First-principles data

formula & system & functional & remark & initial-state O 1s core-level binding energy shift relative to the O average in the defect-free film [eV] & initial-state O 1s core-level shift (CLS) from the same atom's binding energy in the pristine structure [eV] \\
\hline
amorphous InGaZnO$_4$ & O atom (bonded to 2 In, 1 Ga and 1 Zn; 3.46 Å from the defect) at an O vacancy (charge 0; the missing O was bonded to 1 Ga and 3 Zn; nearest metals Zn at 1.7 Å, Zn at 1.8 Å, Ga at 1.8 Å, Zn at 2.6 Å and In at 3.4 Å) & r2SCAN & not checked against measurements; a learned potential made the glass; with the core hole its sign may differ & 0.04 & -0.07 \\